formula; space group; functional; result; lab value
Mn₃VO₄; Pm3̄m; PBE+U; total magnetic moment per atom 0.00 μB per atom; -
CaSiO₂(OH)₂; Fdd2; r2SCAN+rVV10; "mass density 2.90 g/cm3; cohesive energy of the solid 5.36 eV/atom"; CaSiO2(OH)2 (suolunite, Fdd2): density = 2.683 g/cm³